crystal & symmetry & system & method & remark & ionization potential [eV] & observed \\
\hline
chalcopyrite ZnSiP$_{2}$ & - & (110) surface plane, 9.5 Å film & DFT (PBEsol) & - & 5.6 & - \\
wurtzite InSb & #186 & (11$\bar{2}$0) surface plane, 9.4 Å film & DFT (PBE) & - & 4.8 & InSb (F-43m): ionisation energy 4.77 eV \\
Ge3SSeTe & P3m1 & (11-20) surface, 9.9 Å film & hybrid DFT (HSE06) & - & 4.9 & - \\
BaFI & - & two-dimensional structure & DFT (PBEsol) & - & 6.8 & - \\
AlGa$_{2}$P$_{2}$As & #156 & (11$\bar{2}$0) surface plane, 3.9 Å film & HSE06@PBE & - & 6.0 & - \\
GeSiO$_{4}$ & #113 & (001) surface plane, 16.7 Å film & DFT (r2SCAN) & - & 6.7 & - \\
CrF$_{2}$ & #14 & (010) surface plane, 11.6 Å film & PBE+U & - & 5.4 & - \\
BiCdO$_{2}$Cl & - & neutral Bi monovacancy (V$_\text{Bi}$) in a sheet, 20-atom cell & DFT (PBEsol) & doubtful & 6.3 & - \\
Ag$_{2}$GeS$_{3}$ & #36 & (100) surface plane, 11.7 Å film & PBEsol+D3(BJ) & - & 5.6 & - \\
TiHfO$_{4}$ & #13 & (001) surface plane, 7.7 Å film & DFT (PBEsol) & - & 6.1 & - \\
4H-SiC & P63mc & (10-10) surface, 5.3 Å film, hydrogen-capped & BLYP & - & 5.0 & - \\
PbO & #129 & two-dimensional structure, 1 layer & DFT (LDA) & - & 4.8 & - \\
GeSb$_{2}$Te$_{4}$ & #160 & two-dimensional structure, 1 layer & DFT (LDA) & doubtful & 4.8 & - \\
ZrSSe & #74 & (110) surface plane, 8.0 Å film & RPBE & - & 5.4 & - \\
tetragonal ZrO$_{2}$ & - & (100) surface plane, 16.3 Å film & DFT (PBE) & - & 5.7 & - \\
GaAl5P2As4 & Cm & (010) surface, 18.0 Å film & PBEsol+D3(BJ) & - & 5.3 & - \\